Simulation summary

compound	symmetry	theory	result
hexagonal IrMgY	P-62m, no. 189	r2SCAN	interband part of Im ε(ω) at a photon energy of 0.5 eV 34; interband part of Im ε(ω) at a photon energy of 0.75 eV 42; interband part of Im ε(ω) at a photon energy of 1 eV 37; interband part of Im ε(ω) at a photon energy of 1.25 eV 39; interband part of Im ε(ω) at a photon energy of 1.5 eV 32; interband part of Im ε(ω) at a photon energy of 2 eV 23
monoclinic SnRh$_{2}$Si	P2$_{1}$/c, no. 14	r2SCAN	interband part of Im ε(ω) at a photon energy of 3 eV 15; interband part of Im ε(ω) at a photon energy of 5 eV 11
tetragonal AlPt$_{2}$ScSr	I-4m2, no. 119	r2SCAN	interband part of Im ε(ω) at a photon energy of 3 eV 9.0; interband part of Im ε(ω) at a photon energy of 5 eV 5.4
hexagonal SnZnNb$_{4}$C$_{2}$	P-6m2, no. 187	r2SCAN	interband part of Im ε(ω) at a photon energy of 3 eV 16; interband part of Im ε(ω) at a photon energy of 5 eV 11
orthorhombic AlPtZr	Pnma, no. 62	r2SCAN	interband part of Im ε(ω) at a photon energy of 3 eV 12; interband part of Im ε(ω) at a photon energy of 5 eV 10
tetragonal Ga$_{4}$Ru$_{5}$Zr	P4/mmm, no. 123	r2SCAN	interband part of Im ε(ω) at a photon energy of 0.5 eV 58; interband part of Im ε(ω) at a photon energy of 0.75 eV 25; interband part of Im ε(ω) at a photon energy of 1 eV 12; interband part of Im ε(ω) at a photon energy of 1.25 eV 8.7; interband part of Im ε(ω) at a photon energy of 1.5 eV 8.1; interband part of Im ε(ω) at a photon energy of 2 eV 14
cubic RhNiNb$_{6}$	Pm-3, no. 200	r2SCAN	interband part of Im ε(ω) at a photon energy of 0.5 eV 124; interband part of Im ε(ω) at a photon energy of 0.75 eV 86; interband part of Im ε(ω) at a photon energy of 1 eV 75; interband part of Im ε(ω) at a photon energy of 1.25 eV 61; interband part of Im ε(ω) at a photon energy of 1.5 eV 52; interband part of Im ε(ω) at a photon energy of 2 eV 37
Mn2GaC MAX phase	P63/mmc	r2SCAN	interband part of Im ε(ω) at a photon energy of 3 eV 15; interband part of Im ε(ω) at a photon energy of 5 eV 15
hexagonal Sn$_{3}$Pd$_{2}$RhSc$_{3}$	P-62m, no. 189	r2SCAN	interband part of Im ε(ω) at a photon energy of 0.5 eV 1.4; interband part of Im ε(ω) at a photon energy of 0.75 eV 3.8; interband part of Im ε(ω) at a photon energy of 1 eV 14; interband part of Im ε(ω) at a photon energy of 1.25 eV 26; interband part of Im ε(ω) at a photon energy of 1.5 eV 19; interband part of Im ε(ω) at a photon energy of 2 eV 27
tetragonal Ga$_{2}$Mn$_{2}$YC	P4/mmm, no. 123	r2SCAN	interband part of Im ε(ω) at a photon energy of 3 eV 13; interband part of Im ε(ω) at a photon energy of 5 eV 8.0
orthorhombic Pd$_{4}$SrSi	Pmma, no. 51	r2SCAN	interband part of Im ε(ω) at a photon energy of 0.5 eV 36; interband part of Im ε(ω) at a photon energy of 0.75 eV 38; interband part of Im ε(ω) at a photon energy of 1 eV 39; interband part of Im ε(ω) at a photon energy of 1.25 eV 32; interband part of Im ε(ω) at a photon energy of 1.5 eV 28; interband part of Im ε(ω) at a photon energy of 2 eV 19
orthorhombic GaNi$_{2}$Ti$_{2}$	Immm, no. 71	r2SCAN	interband part of Im ε(ω) at a photon energy of 3 eV 17; interband part of Im ε(ω) at a photon energy of 5 eV 9.2